Within G0W0@r²SCAN, with the vacuum from r²SCAN, a GeO<sub>4</sub>Ti(100) slab (Cmmm) is found to have an E<sub>vac</sub> − E<sub>CBM</sub> (G0W0, most stable face) of 5.52 eV and an IP (G0W0, most stable surface) of 8.71 eV.
a B<sub>4</sub>CaS<sub>7</sub>(110) slab (Pmn2<sub>1</sub>) was studied in DFT-r2SCAN, where its γ<sub>surf</sub> equals 0.45 J m⁻².